K2Ca2AsP (space group P4mm, no. 99) was studied in DFT (LDA), where its hole effective mass m_h* harmonically averaged over directions equals 1.002 mₑ, its Voigt–Reuss–Hill shear modulus equals 11.65 GPa, its Young's modulus (Voigt–Reuss–Hill average) equals 30.45 GPa, its elastic stiffness c11 equals 53.24 GPa and its elastic stiffness c12 equals 3.43 GPa.
ZrGeO4 (space group P-4m2) (at 12 GPa) was studied in DFT (LDA) (remark: doubtful), where its hole effective mass m_h* harmonically averaged over directions equals 2.117 mₑ.
In2Al5As7 (space group I-4m2, no. 119) (-1.5% isotropic strain within the (110) plane) was studied in DFT-PBEsol, where its hole effective mass m_h* harmonically averaged over directions equals 0.181 mₑ, its strain energy per atom equals 3.441 meV per atom and its average of the two in-plane principal stresses (tension taken as positive) equals -1.524 GPa.
Ba2SrTi3O9 (space group P-3m1, no. 164) was studied in DFT-PBEsol (remark: doubtful), where its hole effective mass m_h* harmonically averaged over directions equals 1.140 mₑ.
Within DFT-PBEsol, HfZr4O10 (space group I4/mmm, no. 139) (-0.75% isotropic strain within the (001) plane) is found to have a hole effective mass m_h* harmonically averaged over directions of 0.728 mₑ, a strain energy per atom of 2.627 meV per atom and an average of the two in-plane principal stresses (tension taken as positive) of -4.805 GPa.
Within DFT-PBEsol, ZnSnSSe (space group P3m1, no. 156) is found to have a hole effective mass m_h* harmonically averaged over directions of 0.287 mₑ, a Voigt–Reuss–Hill shear modulus of 15.19 GPa, a Young's modulus (Voigt–Reuss–Hill average) of 37.86 GPa, an elastic stiffness c11 of 86.24 GPa and an elastic stiffness c12 of 27.38 GPa.
Cu2InGaO4 (space group C2/m, no. 12) (under 7.5 GPa pressure) was studied in DFT-r2SCAN (remark: doubtful), where its hole effective mass m_h* harmonically averaged over directions equals 2.804 mₑ.
Within DFT-PBE, Zn2SnGeO6 (space group R3, no. 146) (remark: doubtful) is found to have a hole effective mass m_h* harmonically averaged over directions of 2.721 mₑ.
PbSi5N8 (space group Pm, no. 6) was studied in GLLB-SC (remark: doubtful), where its hole effective mass m_h* harmonically averaged over directions equals 2.204 mₑ.
Within r²SCAN+rVV10, GeBiSb3S7 (space group P3m1, no. 156) is found to have a hole effective mass m_h* harmonically averaged over directions of 0.383 mₑ.
Within PW91, Sn6Ge2SSe5Te2 (space group Pm, no. 6) is found to have a hole effective mass m_h* harmonically averaged over directions of 0.804 mₑ.
CdSnS2 (space group R3m, no. 160) (uniaxial strain ∥ [1-100]: +0.75%) was studied in DFT (LDA), where its hole effective mass m_h* harmonically averaged over directions equals 0.220 mₑ, its strain energy per atom equals 0.155 meV per atom and its uniaxial stress (+ tensile, − compressive) equals 0.267 GPa.